First-principles data

WReS2Se2 (R3m) by optB88-vdW → density of states within about 0.2 eV of the Fermi level 0.684 states/eV per atom
ZrPtS4 (P2/c), pressurized to 1 GPa by r2SCAN+D3(BJ)-ATM → hole mass (harmonic mean over directions) 0.746 m_e
CuAlC2O6 (R-3) by PBE (remark: doubtful: it includes the strain energy of another functional's geometry) → energy of formation -1.55 eV per atom
CsPbClBr2 (P4/mmm) by PBEsol → hole mass (harmonic mean over directions) 0.183 m_e
Mg3ZnO4 (P4/mmm) by r2SCAN (remark: doubtful: it includes the strain energy of another functional's geometry) → energy relative to the R-3m structure -0.82 meV/atom
WMo3S7Se (P3m1), +2% biaxial strain in the (0001) plane, other dimensions held by r2SCAN+rVV10 (remark: doubtful: the gap is so narrow that the bands may be inverted) → hole mass (harmonic mean over directions) 0.890 m_e
KYAu2Al2 (Cm) by PET-OMat-S (machine-learned potential) → shear modulus (Hill average) 22.61 GPa, Young's modulus (Hill average) 60.10 GPa
CuNi2S4 (Fd-3m) by PBE → energy of formation -0.31 eV per atom